Computed values

With OFR2, we obtain for Cu2VSeS3 (Cm) a density of electronic states g(E) within roughly 0.2 eV on either side of the Fermi level of 0.718 states/eV per atom.